2H-BaMnO₃ (P6₃/mmc), in the ferromagnetic phase; WC; magnetic moment: 0.60 μB per atom